Simulation summary

DFT (r2SCAN) predicts that substitutional Mo on the Ti site (Mo_Ti) in tetragonal TiRu2NiAl2 in P4mm (1 in 4) has a unit cell dimension a of 3.037 Å, a c of 8.680 Å, a doped-site bond distance d_avg, averaged over the 14 nearest neighbours of 2.756 Å and a change in average atomic volume of 0.371 %. DFT (r2SCAN) predicts that substitutional Cr on the Ag site (Cr_Ag) in chalcopyrite silver gallium sulfide in I-42d (1 in 8) has a unit cell dimension a of 5.733 Å, a c of 10.42 Å, a doped-site bond distance d_avg, averaged over the 4 nearest neighbours of 2.483 Å and a change in average atomic volume of -0.427 %. DFT (r2SCAN) gives hexagonal FrYPo2 in P63/mmc a unit cell dimension a of 4.653 Å and a c of 18.53 Å. hybrid DFT (HSE06) predicts that Cs substituting for Fr in FrVTe2 in C2/c (25% Cs) has a unit cell dimension a of 8.556 Å, a length of lattice vector b of 13.83 Å, a c of 6.348 Å, a doped-site bond distance d_avg, averaged over the 8 nearest neighbours of 4.098 Å and a change in average atomic volume of -0.771 %. DFT (r2SCAN) predicts that trigonal Hf2Ni4ZnIn in P-3m1 has a unit cell dimension a of 4.162 Å, a c of 7.939 Å, a mass per unit volume of 10.76 g/cm³, a mean nearest-neighbour distance of 2.530 Å and a shortest interatomic distance of 2.495 Å. DFT-PBEsol predicts that a (10-10) surface slab of MgScCu2 (about 11 Å thick (on the ordered crystal's own axes)) has a unit cell dimension a of 4.382 Å, a length of lattice vector b of 7.814 Å, a mean nearest-neighbour distance of 2.522 Å and a distance between the outermost atomic planes of 9.676 Å. DFT (r2SCAN) gives rhombohedral PtCu6 in R-3m a unit cell dimension a of 4.086 Å, a c of 17.61 Å, a mass per unit volume of 11.28 g/cm³, a mean nearest-neighbour distance of 2.440 Å and a shortest interatomic distance of 2.401 Å. DFT (r2SCAN) predicts that substitutional Sn on the Bi site (Sn_Bi) (site 2 of 4) in tetragonal La4Ni3Bi8 in P-4m2 (1 in 16) has a unit cell dimension a of 4.570 Å, a c of 19.98 Å, a doped-site bond distance d_avg, averaged over the 8 nearest neighbours of 3.370 Å and a change in average atomic volume of -0.428 %. DFT-PBEsol gives substitutional Mg on the Sn site (Mg_Sn) (next to 4 Si) in triclinic Si2GeSn in P1 (1 in 8) a unit cell dimension a of 4.039 Å, a length of lattice vector b of 6.637 Å, a c of 7.363 Å, a doped-site bond distance d_avg, averaged over the 4 nearest neighbours of 2.899 Å and a change in average atomic volume of -4.794 %. DFT (r2SCAN) predicts that rhombohedral CaYTeSe in R3m has a unit cell dimension a of 4.238 Å and a c of 21.29 Å. DFT (r2SCAN) gives W substituting for Nb in Nb2Ga3Al3 in P-4m2 (1 in 8) a unit cell dimension a of 3.796 Å, a c of 8.556 Å, a doped-site bond distance d_avg, averaged over the 12 nearest neighbours of 2.795 Å and a change in average atomic volume of -0.745 %. DFT (r2SCAN) gives orthorhombic Tl2PdClBr3 in Amm2 a unit cell dimension a of 4.302 Å, a length of lattice vector b of 10.28 Å and a c of 10.69 Å. DFT-PBEsol gives a (0001) surface slab of Ti3Mo2 (about 9 Å thick ({111} on the underlying cubic axes)) a unit cell dimension a of 4.455 Å, a mean nearest-neighbour distance of 2.592 Å and a distance between the outermost atomic planes of 7.718 Å. rVV10 predicts that PuNTe in P4/nmm has a unit cell dimension a of 3.976 Å and a c of 7.751 Å. DFT-PBEsol gives a (110) surface slab of platinum digermanide (about 11 Å thick) a unit cell dimension a of 4.242 Å, a length of lattice vector b of 5.999 Å, a mean nearest-neighbour distance of 2.546 Å and a distance between the outermost atomic planes of 8.607 Å. DFT (r2SCAN) gives hexagonal BaCa3Se4 in P63/mmc a unit cell dimension a of 4.294 Å and a c of 28.57 Å.